r²SCAN+rVV10 run on HCl on the GaAs(100) 2×2 reconstruction, As-dimer terminated, one H per dimer, adsorbed as the whole molecule, 0.78 per square nanometre finished: closest nonbonded contact between adsorbate H and surface As = 2.38 Å, maximum adsorption-induced Cl–H bond length change = 0.031 Å